Simulation summary

Q: What does PET-OMAD-S (machine-learned potential) give for the (001) Mo₂WSi₆ surface [C222] (6.6 Å thick)?
A: The E_surf is 1.96 J/m².

Q: What does DFT-PBE give for the (110) Pd₂Co₃ surface [I4/mmm] (5.5 Å thick) (remark: doubtful: it includes the strain energy of another functional's geometry)?
A: The E_surf is 2.00 J/m².

Q: What does DFT (LDA) give for the (112̄0) MoVN₂ surface [P6₃/mmc] (6.9 Å thick)?
A: The E_surf is 3.13 J/m².

Q: What does DFT-PBEsol give for the (110) NiCoW₂ surface [Pmmm] (4.3 Å thick)?
A: The E_surf is 2.81 J/m².

Task: estimate the DFT-PBEsol result for the (100) surface of Cr3B4 [Immm] (4.3 Å film) (remark: doubtful).
Answer: E_surf 4.09 J/m²

Task: estimate the r2SCAN+rVV10 result for the (001) Zr₂N surface [P4₂/mnm] (8.2 Å thick) (remark: doubtful: it includes the strain energy of another functional's geometry).
Answer: E_surf 2.61 J/m²

Q: What does DFT-PBEsol give for the (010) NiTiGe surface [Pnma] (3.8 Å thick) (remark: doubtful: it includes the strain energy of another functional's geometry)?
A: The E_surf is 2.25 J/m².

Q: What does SevenNet-l3i5 (machine-learned potential) give for the (112̄0) AlB2-type ZrB₂ surface (6.3 Å thick)?
A: The E_surf is 2.42 J/m².

Q: What does DFT-PBEsol give for the (100) surface of Co2NiSi6 [Immm] (7.6 Å film) (remark: doubtful: it includes the strain energy of another functional's geometry)?
A: The E_surf is 1.98 J/m².

Task: estimate the PET-OMat-S (machine-learned potential) result for the (100) BiAlNiPd surface [Pmn2₁] (6.3 Å thick).
Answer: E_surf 0.90 J/m²

Task: estimate the MACE-MPA-0+D3(BJ) (machine-learned potential) result for the (100) Zr₂SrBaO₆ surface [I4̄2m] (5.9 Å thick).
Answer: E_surf 1.15 J/m²

Q: What does PET-OMAD-S (machine-learned potential) give for the (112̄0) ordered CdSe₀.₅Te₀.₅ surface [P3m1] (4.5 Å thick)?
A: The E_surf is 0.22 J/m².

Q: What does DFT-PBEsol give for the (101) tetragonal HgCu₂I₄ surface (5.6 Å thick)?
A: The E_surf is 0.16 J/m².

Task: estimate the DFT-PBE result for the (010) orthorhombic Ni₂Si surface (3.7 Å thick) (remark: doubtful: it includes the strain energy of another functional's geometry).
Answer: E_surf 2.00 J/m²

Q: What does RPBE give for the (11-20) surface of alpha-GeTe [R3m] (10.6 Å film)?
A: The E_surf is 0.25 J/m².

Q: What does revPBE give for the (111) Ti surface [Fm3̄m] (9.5 Å thick) (remark: doubtful: it includes the strain energy of another functional's geometry)?
A: The E_surf is 1.77 J/m².
In experiments on Ti (phase not stated), the mean surface energy is 1.7 J/m² (high temperature, printed temperature unit doubtful).

Task: estimate the DFT-r2SCAN result for the (0001) 4H-Ag surface [P6₃/mmc] (4.7 Å thick).
Answer: E_surf 0.89 J/m²
As measured, Ag (Fm-3m) has a mean surface energy of 1.14 J/m².

Q: What does DFT (LDA) give for the (001) CoReSi₂ surface [P2₁] (14.0 Å thick) (remark: doubtful: it includes the strain energy of another functional's geometry)?
A: The E_surf is 2.97 J/m².

Q: What does DFT (LDA) give for the (110) B1 KF surface (20.6 Å thick) (remark: doubtful: it includes the strain energy of another functional's geometry)?
A: The E_surf is 0.55 J/m².

Q: What does EAM (force field) give for the (110) NiPtFe₂ surface [Pmmm] (8.6 Å thick)?
A: The E_surf is 2.13 J/m².

Q: What does PBE+D3 give for the (112̄0) MgLiH₃ surface [R3c] (5.0 Å thick) (remark: doubtful: it includes the strain energy of another functional's geometry)?
A: The E_surf is 0.85 J/m².

Task: estimate the DFT-PBE result for the (10-10) surface of wurtzite GaN [P63mc] (11.0 Å film) (remark: doubtful: it includes the strain energy of another functional's geometry).
Answer: E_surf 1.71 J/m²

Q: What does SevenNet-0 (machine-learned potential) give for the (100) surface of rutile-type ZrO2 [P42/mnm] (9.7 Å film)?
A: The E_surf is 1.04 J/m².
Experimentally, ZrO2 (amorphous) has a mean surface energy of 0.5 J/m² (surface in air, drop solution calorimetry).

Q: What does DFT-PBEsol give for the (11-20) surface of CdCuS2 [P3m1] (5.7 Å film)?
A: The E_surf is 0.46 J/m².